DFT results

With PBE0-D3(BJ)//ωB97X-D3(BJ), we obtain for the gas-phase ligand exchange Ti(N(CH3)2)4 + AlH(CH3)2 → TiH(N(CH3)2)3 + Al(N(CH3)2)(CH3)2 (remark: not checked against measurements) a ΔH<sub>rxn</sub> at 298 K of 3.2 kJ/mol.
With optB88-vdW//PBE0-D3(BJ), we obtain for the gas-phase reaction RuOF → RuF + O (remark: not checked against measurements; a ground state's spin is unsure; spin-orbit coupling is treated only roughly) an enthalpy of reaction at 298 K of 603.5 kJ/mol.